Computed values

1. bare Ru(0001), RuO4 adsorbed on a full inhibitor layer of 3-hexyne (bound by hexyne → C6H9* + ½ H2; 3.2 per nm²), 1.57 nm² cell: rev-vdW-DF2//r²SCAN+rVV10 (remark: not checked against measurements; the adsorbed precursor is ionized, so this holds only at about one per cell) molecular adsorption energy (negative if bound) -0.90 eV
2. clean W(110) surface, (1,3-cyclohexadiene)(p-cymene)ruthenium adsorbed, cell footprint 1.13 nm²: RPBE//r²SCAN+rVV10 (remark: not checked against measurements; crowded by its periodic images; the adsorbed molecule has a nearly broken bond) molecular adsorption energy (negative if bound) -0.54 eV
3. amorphous Si₃N₄ with surface densities of 4.3 NH₂ and 4.3 NH per nm², B2H6 adsorbed, cell footprint 1.16 nm²: HSE06-D3(BJ)//r²SCAN+rVV10 (remark: not checked against measurements; one patch of a glass that a learned potential made; the slab has a lower form) molecular adsorption energy (negative if bound) -0.45 eV
4. SiOCH, modeled as methylated amorphous SiO₂ with 2.8 Si-CH₃ and 1.4 OH per nm², (cyclopentadienyl)trimethoxohafnium adsorbed, cell footprint 1.45 nm²: ωB97M-V//r²SCAN+rVV10 (remark: not checked against measurements; one patch of a glass that a learned potential made; the slab may have a lower form) molecular adsorption energy (negative if bound) -1.24 eV
5. clean (100)-oriented TiN surface, WF6 adsorbed on a full inhibitor layer of bis(dimethylamino)dimethylsilane (bound by SiMe2(NMe2)2 → SiC4H12N* + C2H6N*; 1.1 per nm²), less one molecule per cell,, cell footprint 1.78 nm²: r²SCAN+rVV10 (remark: not checked against measurements; its electronic state is in doubt) molecular adsorption energy (negative if bound) -3.99 eV